Computed values

| formula | symmetry | case | theory | remark | result |
|---|---|---|---|---|---|
| initially bare InP(110), after adsorbing 4.1 HCl per nm² | - | 1.47 nm² cell | r²SCAN+rVV10 | - | mean Bader charge before modification of surface P bonded to 1 H of the added atoms -0.83 e; q_P from Bader analysis, averaged over surface P with 1 bonded added H, after modification -0.13 e; average initial length of the P–In back bonds left unbroken by the modification, for surface P atoms that bond to 1 added H 2.528 Å; mean bond distance from surface P carrying 1 added H to its back-bonded In neighbors, intact bonds, after modification 2.547 Å |
| Ge(100)-(2×1), with one SH and one H on each dimer, and every SH on the same side of the row | - | reaction S-H* + SiMe3(NMe2) → S-SiMe3* + HNMe2 (first ligand exchange), 1.28 nm² cell | r²SCAN+rVV10 | the saddle covers only part of the step | R(H-N) in the transition-state geometry, new bond 1.02 Å; R(Si-S) in the transition-state geometry, new bond 2.55 Å; transition-state interatomic distance of the S–H bond broken in the reaction 2.37 Å; transition-state interatomic distance of the Si–N bond broken in the reaction 2.10 Å; lower bound on ν_imag at the transition state 69 1/cm |
| Se–Ir pair (neutral atoms, isolated) | - | lowest electronic state found, relative to the separate atoms | scalar-relativistic Hartree-Fock | not checked against measurements | pair potential V(r) at r = 0.8 Å 543.3 eV; pair potential V(r) at r = 0.9 Å 336.0 eV; pair potential V(r) at r = 1 Å 210.9 eV |
| CCCH2O* dissociation to CH2CC* + O* at the (111) surface of copper | - | - | optB88-vdW//rev-vdW-DF2 | not checked against measurements | energy change of the surface reaction, each species adsorbed on its own 0.23 eV |
| N(CH3)2 adsorbed on Si-terminated IrSi(011) (axes b < a < c) | - | - | rev-vdW-DF2 | this method missed its lab check | ΔE_f (vs. CH4(g), NH3(g), H2(g)) 0.75 eV |
| cubic W | Im-3m | free-standing (100) slab, 3.01 nm thick,, 19 atomic layers | RPBE on rescaled r²SCAN geometries | - | DOS at E_F 0.644 states/(eV atom) |
| amorphous In-Ga-Zn oxide (In:Ga:Zn = 3:2:1) | - | Ga atom (bonded to 4 O; 3.77 Å from the defect) at an O vacancy holding two H (charge +2; as one H on metal and a hydroxyl; the missing O was bonded to 2 In and 1 Zn; nearest metals In at 1.9 Å, Zn at 2.3 Å, In at 2.6 Å, Ga at 2.9 Å and Ga at 3.3 Å) | r2SCAN | such values missed their lab check; a learned potential made the glass | ⁷¹Ga quadrupole coupling C_Q (eQV_zz/h) -15.6 MHz; EFG tensor asymmetry 0.13 |
| dissociative attachment process e + NiHF → H⁻ + NiF in the gas phase | - | - | PBE0-D3(BJ)//ωB97X-D3(BJ) | not checked against measurements | thermodynamic energy threshold E_thr at 0 K 2.23 eV |
| OH-terminated α-Al2O3(0001) with a bridging-OH coverage of 15.3 per nm² | - | reaction O-Hf(NEtMe)3* + H2O → O-Hf(NEtMe)2(OH)* + HNEtMe (co-reactant's ligand exchange; following O-H* + Hf(NEtMe)4 → O-Hf(NEtMe)3* + HNEtMe; the grafted Hf is bonded to one O and two OH of the surface), 1.37 nm² cell | rev-vdW-DF2//r²SCAN+rVV10 | r2SCAN+rVV10 missed its lab check on barriers | E_a from the adsorbed state 0.85 eV; apparent barrier referenced to separated reactants 0.22 eV; reverse activation energy from the adsorbed products 1.41 eV |
| rearranged OH-terminated amorphous InGaZnO4 after adsorption of 0.9 HF/nm² | - | 1.16 nm² cell | r²SCAN+rVV10 | from a provisional projection; one patch of a glass that a learned potential made | mean ICOHP of the intact O–Ga back bonds before modification, for surface O bonded to 1 H of the added atoms -7.04 eV; final-state average ICOHP of the unbroken back bonds to Ga of surface O atoms having 1 added H neighbors -4.93 eV |
| hexagonal Ru | P6_3/mmc | Ta substituting for Ru at the (10-12) coherent twin boundary | PBEsol on r²SCAN geometries | not checked against measurements | E_seg at the tighter in-plane site of the fault, negative for binding 0.120 eV; minimum segregation energy among sites near the fault, negative if attractive -0.583 eV |
| gas-phase dissociative ionization e⁻ + EtCp → C5H4⁺ (SMILES [C]1C=CC=C1) + C2H5 + 2 e⁻ | - | parent molecule: ethylcyclopentadienyl radical | CCSD(T)//ωB97X-D3(BJ) | not checked against measurements | thermodynamic energy threshold E_thr at 0 K 13.05 eV |
| gaseous Ni(CO)3(NMe3)⁻ | - | doublet, in loosely held pieces, anion of: tricarbonyl(trimethylamine)nickel | ωB97X-D3(BJ) | - | minimum Ni-C distance 1.770 Å; nickel–nitrogen distance 4.607 Å |
| the reaction Rh(CH3C(O)CC(CH3)O)(acac)* → Rh(acac)* + CH3C(O)CC(CH3)O* on Al/Rh-terminated RhAl(110) | - | acac: acetylacetonate | RPBE//rev-vdW-DF2 | the barrier may be too low, as DFT didn't follow the whole path | activation energy (E_a) relative to the adsorbed reactant state 0.65 eV |
| amorphous HfO2 with a surface OH density of 6.7 nm⁻² | - | N atom (bonded to 2 H and C, and to Hf of the surface; donating an H bond to O) of intact adsorbed aniline, coverage 0.84 per nm² | r²SCAN ΔSCF on r²SCAN+rVV10 geometries | not checked against measurements; one small patch, and a learned potential made the glass | N 1s core-level shift with respect to N bound to 2 H and C in gaseous aniline -0.96 eV; initial-state part of the N 1s shift (relative to N bonded to 2 H and C in gaseous aniline) 0.42 eV; final-state (screening) part of the N 1s shift (relative to N bonded to 2 H and C in gaseous aniline) -1.38 eV |
| one Li adatom on free-standing graphene with a V2(H)4 divacancy, i.e. one H bonded to each of the 4 rim atoms | - | - | RPBE on r²SCAN+rVV10 geometries | not checked against measurements | activation energy for penetration of the sheet from the site where it lands 0.48 eV |